Calculated properties

HSE06 predicts that a (10-10) slab of La-Rh-In-Sn compound La$_3$RhIn$_3$Sn$_2$ [P-62m] (slab thickness = 6.6 Å) (remark: doubtful: it includes the strain energy of another functional's geometry) has a specific surface energy of 0.86 J/m2.
HSE06 predicts that a (101) slab of Ca-Zr-Zn compound CaZr$_4$Zn$_5$ [P4/mmm] (slab thickness = 13.2 Å) (remark: doubtful: it includes the strain energy of another functional's geometry) has a specific surface energy of 1.66 J/m2.
PET-OMat-S (machine-learned potential) gives a (001) slab of Pd-In-Sn compound Pd$_8$InSn$_2$ [Immm] (slab thickness = 12.1 Å) a specific surface energy of 1.24 J/m2.
optPBE-vdW predicts that the (110) surface of Li2ZnSi [F-43m] (8.5 Å film) (remark: doubtful: it includes the strain energy of another functional's geometry) has a specific surface energy of 0.74 J/m2.
HSE06 gives the (110) surface of NiAu4Zn3 [P4/mmm] (4.4 Å film) (remark: doubtful: it includes the strain energy of another functional's geometry) a specific surface energy of 0.85 J/m2.
r2SCAN gives a (100) slab of scandium palladium germanide (ScPd$_7$Ge$_2$) [I4/mmm] (slab thickness = 8.0 Å) a specific surface energy of 1.49 J/m2.
PBEsol predicts that a (110) slab of Co-Pt compound Co$_7$Pt$_3$ [C2/m] (slab thickness = 14.0 Å) has a specific surface energy of 2.79 J/m2.
PET-OMat-S (machine-learned potential) predicts that a (001) slab of BaCuBSe$_3$ [C2/m] (slab thickness = 21.2 Å) has a specific surface energy of 0.08 J/m2.
HSE12 predicts that a (010) slab of cesium potassium chloride (CsK$_2$Cl$_3$) [Immm] (slab thickness = 13.1 Å) (remark: doubtful: it includes the strain energy of another functional's geometry) has a specific surface energy of 0.09 J/m2.
r2SCAN gives the (11-20) surface of GeSi5C2 [P3m1] (6.7 Å film) a specific surface energy of 0.67 J/m2.
MACE-MPA-0 (machine-learned potential) predicts that a (110) slab of Ti-Au-Cu-In compound TiAuCuIn [F-43m] (slab thickness = 6.8 Å) has a specific surface energy of 0.98 J/m2.
r2SCAN predicts that a (010) slab of Hf-Co-Ga compound HfCo$_6$Ga$_5$ [Cmmm] (slab thickness = 12.2 Å) has a specific surface energy of 1.48 J/m2.
HSE06 predicts that a (110) slab of B19 WIr (slab thickness = 5.9 Å) (remark: doubtful: it includes the strain energy of another functional's geometry) has a specific surface energy of 3.69 J/m2.
HSE06 gives a (010) slab of cesium lead tin telluride (Cs$_2$PbSn$_2$Te$_4$) [C2/m] (slab thickness = 6.6 Å) a specific surface energy of 0.25 J/m2.
r2SCAN+rVV10 predicts that a (110) slab of Ta-W-Mo compound Ta$_3$WMo$_2$ [P4/mmm] (slab thickness = 6.8 Å) has a specific surface energy of 3.38 J/m2.
PBEsol gives a (100) slab of AcZnPO [P4/nmm] (slab thickness = 10.2 Å) a specific surface energy of 0.95 J/m2.
HSE06 predicts that the (100) surface of RbK4F5 [C2/m] (11.0 Å film) has a specific surface energy of 0.55 J/m2.
HSE06 predicts that the (100) surface of CaPtH4 [Immm] (7.7 Å film) has a specific surface energy of 0.49 J/m2.
HSE06 predicts that a (110) slab of Mg-Y-Pd-Au compound MgYPdAu [F-43m] (slab thickness = 11.9 Å) (remark: doubtful: it includes the strain energy of another functional's geometry) has a specific surface energy of 1.00 J/m2.
PET-OMAD-S (machine-learned potential) predicts that a (110) slab of ordered Hg$_{0.5}$Zn$_{0.5}$O [I-42d] (slab thickness = 7.0 Å) has a specific surface energy of 0.49 J/m2.
r2SCAN gives a (001) slab of Ba-Pt-Ga compound BaPtGa [P2$_1$3] (slab thickness = 10.2 Å) a specific surface energy of 0.79 J/m2.
HISS gives a (10-10) slab of iron cobalt silicide (FeCoSi) [P-62m] (slab thickness = 5.1 Å) (remark: doubtful: it includes the strain energy of another functional's geometry) a specific surface energy of 2.13 J/m2.
optB88-vdW predicts that the (001) surface of MnAu2Sn6 [Immm] (7.1 Å film) (remark: doubtful: it includes the strain energy of another functional's geometry) has a specific surface energy of 0.59 J/m2.
mBEEF predicts that the (100) surface of Ba2SrAg [Pnma] (12.7 Å film) (remark: doubtful: it includes the strain energy of another functional's geometry) has a specific surface energy of 0.41 J/m2.